First-principles data

| formula | case | theory | remark | result |
|---|---|---|---|---|
| tantalum at the Σ11 (332)[1-10] symmetric tilt boundary of body-centered cubic Mo | Mo-site substitution, d = 0.7 Å from the GB plane, GB area per solute 0.93 nm² | r2SCAN meta-GGA | this method missed its lab check | segregation energy from a substitutional site in bulk Mo (negative if bound) 0.61 eV |
| Al segregated to the coincidence interface between Mo(001) and TiN(001) | one impurity atom per 0.79 nm², near-coincidence match of 8:9 surface cells, in-plane rotation 45°, misfit accommodated by straining TiN -0.7% and -0.7% | GGA-PBEsol | not checked against measurements; an idealized interface, with no sites tried inside the TiN | segregation energy from a substitutional site in bulk Mo (negative if bound) (most stable site) -1.00 eV |
| aluminum at the coincidence-lattice interface between the (110) face of Mo and the (0001) face of Ru | substituting on the most compressed Mo site, one solute atom per 1.05 nm², matched at 15:16 surface cells, rotated by 24.7°, Ru strained by 3% and 0.9% | r2SCAN meta-GGA | not checked against measurements; an idealized interface, with no sites tried inside the Ru | segregation energy from a substitutional site in bulk Mo (negative if bound) -0.16 eV |